DFT results

formula; case; method; remark; average E_ads at 5.0 adsorbates/nm², negative for exothermic adsorption [eV]
1,3-cyclohexadiene on Ru(0001); 1.59 nm² cell, chd: 1,3-cyclohexadiene; optB88-vdW//rev-vdW-DF2; "not checked against measurements; at best metastable in rev-vdW-DF2; a forced packing, past saturation"; -0.41